Calculated properties

With GGA-PBE, we obtain for ordered Sn0.5Si0.5C in Imm2 a ρ of 4.793 g/cm^3, an average nearest-neighbor distance of 1.781 Å, a unit-cell edge length a of 3.217 Å, a length of lattice vector b of 11.09 Å, a c-axis lattice parameter of 6.633 Å and an average distance between C and its 4 nearest neighbours of 1.954 Å. With GGA-PBE, we obtain for the (0 1 0) surface of lead hafnium sulfide PbHfS3 in Pnma (5.7 Å film) an E_vac − E_VBM of 5.76 eV. Calculations on a neutral Sc-on-Ba antisite in Ba2ScTaO6 in P4/mmm (30-atom cell) with GGA-PBEsol yield an average outward relaxation of the first-neighbor shell around the defect of -0.061 Å and a max. displacement of host atoms of 0.452 Å. With GGA-PBEsol, we obtain for V_Te^{0} (next to 3 Bi) in a sheet of GeBiSbTe4 (28-atom cell) a calculated largest gap near EF of 0.430 eV and a calculated electronic gap between occupied and empty levels of 0.430 eV. With LDA, we obtain for FePd3 in Pmmm a density of states N(E) averaged over approximately EF ± 0.4 eV of 0.975 states/eV per atom, a spin polarisation near the Fermi level of -35.21 % and a max. atomic spin moment ms of 3.192 μB. As measured, FePd3 (Pm-3m) has an ordered moment of 2.86 μB (for Fe, ordered alloy, neutron diffraction). With r²SCAN, we obtain for V_Ti^{0} in titanium tantalum tungsten nitride TiTaWN3 in P3m1 (24-atom cell) (remark: doubtful: the average over energy may be far from the value at the Fermi level itself, and can even change the other way) a density of states N(E) averaged over approximately EF ± 0.4 eV of 0.319 states/eV per atom. Calculations on ordered Hf0.2Ti0.8N in I4/m with GGA-PBEsol yield a density of states N(E) averaged over approximately EF ± 0.4 eV of 0.411 states/eV per atom. With r²SCAN+rVV10, we obtain for Se_S^{0} (site 2 of 3) in ordered ZnS0.5Se0.5 in P3m1 (48-atom cell, from the pure elements) a formation energy of 0.39 eV. With GGA-PBE, we obtain for V_Hf^{0} (site 1 of 3) in Hf3Zr2C2N3 in Cm (30-atom cell, from the pure elements) a formation energy of 5.02 eV. With r²SCAN, we obtain for the β-sodium tetrathioantimonate(0 0 1) surface (17.8 Å film) a conduction band minimum below the vacuum level of 3.96 eV. Calculations on LaB5C in P4mm with r²SCAN+SOC yield an electronic DOS g(EF) of 0.197 states/eV per atom. With GGA-PBEsol, we obtain for the (11-20) surface of potassium titanium sulfide KTiS2 in R-3m (5.5 Å film) a magnetization M of 0.04 Bohr magnetons per atom. Calculations on HfSnTe3S in Pm with r²SCAN+D3(BJ) yield a density of states N(E) averaged over approximately EF ± 0.4 eV of 0.248 states/eV per atom. With GGA-PBE, we obtain for the (010) surface of α-SnS in Pnma (4.0 Å film) a surface formation energy of 0.23 J/m². Calculations on CdHgSe2 in P-4m2 with Stillinger-Weber (force field) yield a G_Hill of 24.59 GPa, an isotropic Young's modulus in the Voigt–Reuss–Hill (VRH) scheme of 63.83 GPa, an energy of mixing ΔE_mix (reference states: HgSe and CdSe, both in space group F-43m) of 0.091 meV/atom, a Poisson's ratio νH in the Hill approximation of 0.298, an isotropic aggregate VP of 3.491 km s⁻¹ and an aggregate shear-wave velocity VS of 1.874 km s⁻¹. Calculations on Ge_P (site 1 of 2) in ordered AlP0.4As0.4Sb0.2 in Imm2 (1 in 6) with r²SCAN yield a unit-cell edge length a of 4.003 Å, a length of lattice vector b of 4.011 Å, a c-axis lattice parameter of 28.99 Å, an average distance from the dopant site to its 4 nearest neighbors of 2.433 Å and an atomic volume change ΔΩ/Ω0 of 0.915 %. Calculations on Cs2Al2As2O7 in Imm2 with r²SCAN yield an enthalpy of formation of -2.36 eV per atom. With r²SCAN, we obtain for the (11-20) surface of breithauptite (NiSb) in P63/mmc (3.9 Å film) a surface formation energy of 0.78 J/m². With GGA-PBE, we obtain for C_Ge (next to 1 Ge and 3 Si) in ordered Si0.5Ge0.5 in R3m (25% C) a unit-cell edge length a of 3.763 Å, a c-axis lattice parameter of 37.27 Å, an average distance from the dopant site to its 4 nearest neighbors of 2.183 Å and an atomic volume change ΔΩ/Ω0 of -13.35 %. Calculations on HfSi3O8 in Immm with GGA-PBEsol (remark: doubtful: the cell and its end members may not have kept one structure) yield an energy of mixing ΔE_mix (reference states: SiO2 and HfO2, both in space group P42/mnm) of 156.5 meV/atom. Calculations on the gallium(III) antimonide(1 1 0) surface (10.8 Å film) with SCAN yield an E_vac − E_VBM of 4.59 eV. When the (110) surface of GaSb (F-43m) is measured, the ionisation energy is 4.76 eV (single crystal, (110) face, photoelectric threshold). With GGA-PBEsol, we obtain for Mg2LiNi3In2 in P-4m2 an enthalpy of formation of -0.23 eV per atom. Calculations on Ga substituting for Cd in SrCd2PAs in P4mm (1 in 12) with r²SCAN yield a ΔE_sub of 0.67 eV. Calculations on the hcp metallic silver(0001) surface in P6_3/mmc (7.1 Å film) with LDA yield a surface formation energy of 1.13 J/m². When Ag (Fm-3m) is measured, the mean surface energy is 1.14 J/m² (crystal-vapour).